First-principles data

When Ga3As2Sb [P3m1] (on the lattice of In3As2Sb) is calculated with DFT-PBEsol, the G_VRH is 25.38 GPa, the Young's modulus E in the Hill approximation is 52.47 GPa, the elastic constant C11 is 53.48 GPa, the elastic constant C12 is 3.35 GPa, the elastic constant C13 is -0.50 GPa and the elastic constant C33 is 57.19 GPa.

We ran DFT-PBE on TiSiO₄ [F-43m, #216] and found that its cell volume per atom is 20.9 A^3/atom.

When Li₂CuBi [Fm-3m, #225] (at 8 GPa) is calculated with DFT-PBEsol, the density of states within about 0.2 eV of the Fermi energy is 0.298 states/eV per atom and the Fermi velocity averaged over the Fermi surface is 8.035 10⁵ m/s.

When InGaAsN [I2₁2₁2₁, #24] is calculated with DFT-PBEsol, the density of states at the Fermi level is 0.011 states/eV per atom.

When Sc3Al2N5 [Immm] is calculated with PET-OMat-S (machine-learned potential) (remark: without LO-TO splitting), the highest Γ-point phonon frequency is 693 cm-1.

When cubic perovskite CsCdF3 [Pm-3m] (-0.8% biaxial strain in the (001) plane) is calculated with DFT-PBE, the cell volume per atom is 18.8 A^3/atom.

We ran WC on Ni₃Fe [Pmmn, #59] (+3% biaxial strain in the (001) plane) and found that its magnetization M is 1.19 Bohr magnetons per atom. As measured, unstrained Ni3Fe (Cu3Au type, Pm-3m) has a saturation moment per atom of 1.2 μB (0 K, ordered state).

When YCoAl9 [P63/mmc] is calculated with DFT-PBE, the maximum local spin moment is 0.000 μ_B.